{"compound": "CsSr4Pt2Ag2", "space_group": "Immm", "system": "(001) surface plane, another cut", "method": "PBE", "surface energy per unit area [J/m^2]": 0.14}
{"compound": "AcOF", "space_group": "R-3m", "system": "(0001) surface", "method": "r2SCAN+D4", "surface energy per unit area [J/m^2]": 0.61}
{"compound": "SrSF", "space_group": "I4/mmm", "system": "(001) surface plane", "method": "r2SCAN", "surface energy per unit area [J/m^2]": 1.03}
{"compound": "La3Al", "space_group": "Pm-3m", "system": "(111) surface plane", "method": "PBE", "surface energy per unit area [J/m^2]": 0.75}
{"compound": "K2PdH4", "space_group": "I4/mmm", "system": "(112) surface plane", "method": "r2SCAN+rVV10", "surface energy per unit area [J/m^2]": 0.30}
{"compound": "NaPdH", "space_group": "P4/mmm", "system": "(110) surface plane", "method": "r2SCAN", "surface energy per unit area [J/m^2]": 0.41}
{"compound": "ThCu2Ge2", "space_group": "I4/mmm", "system": "(112) surface plane", "method": "r2SCAN+rVV10", "surface energy per unit area [J/m^2]": 1.49}
{"compound": "Ba2PtAg", "space_group": "Fm-3m", "system": "(311) surface plane", "method": "r2SCAN", "surface energy per unit area [J/m^2]": 0.61}
{"compound": "YRhGe", "space_group": "Pnma", "system": "(101) surface plane", "method": "r2SCAN", "surface energy per unit area [J/m^2]": 1.20}
{"compound": "CsLaBe4N4", "space_group": "P4/mcc", "system": "(101) surface plane", "method": "r2SCAN+rVV10", "surface energy per unit area [J/m^2]": 0.80}
{"compound": "MgTiO2", "space_group": "P63/mmc", "system": "(10-10) surface plane", "method": "r2SCAN", "surface energy per unit area [J/m^2]": 1.72}
{"compound": "CsSrCu8", "space_group": "Cmcm", "system": "(010) surface plane", "method": "PBE", "surface energy per unit area [J/m^2]": 0.04}
{"compound": "TiFeOsSi", "space_group": "F-43m", "system": "(110) surface plane, no spin", "method": "r2SCAN", "surface energy per unit area [J/m^2]": 2.84}
{"compound": "CuCdI3", "space_group": "P-31m", "system": "(2-1-12) surface plane", "method": "r2SCAN+rVV10", "surface energy per unit area [J/m^2]": 0.22}
{"compound": "Th2Sn", "space_group": "I4/mcm", "system": "(112) surface", "method": "PBE", "surface energy per unit area [J/m^2]": 1.12}
{"compound": "Mo5N6", "space_group": "P63/mcm", "system": "(10-13) surface plane", "method": "r2SCAN", "surface energy per unit area [J/m^2]": 2.65}